First-principles data

Compound; System; Theory; Remark; Energy of the segregated solute minus that of the solute on a substitutional site in bulk Ir [eV]
Cu segregated at the Σ5 (210)[001] symmetric tilt grain boundary in fcc Ir; X_Ir substitutional at the GB, distance to GB plane 2.8 Å, one X atom per 0.83 nm²; DFT-r2SCAN; this method missed its lab check; -0.11